With DFT-r2SCAN, we obtain for TaRe$_6$B$_3$ in P6$_3$mc a calculated energy gap of 0.0 eV.
With r2SCAN+rVV10, we obtain for InAlSb$_2$ in P-4m2 a calculated energy gap of 1.0 eV.
Calculations on Sc2PdIn in Fm-3m with DFT-PBE yield a calculated energy gap of 0.0 eV.
With DFT-HSE06, we obtain for Cs$_3$AgTe$_2$ in R-3c a calculated energy gap of 2.6 eV.